Simulation summary

With r²SCAN, we obtain for monoclinic C3MoSi3Ti8 [Cm] (middle one of the dopant pairs) a d_min(Mo–Mo) of 3.499 Å.
With r²SCAN, we obtain for monoclinic C4Hf2MoN4Zr5 [Cm] (far configuration) a d_min(Mo–Mo) of 4.102 Å.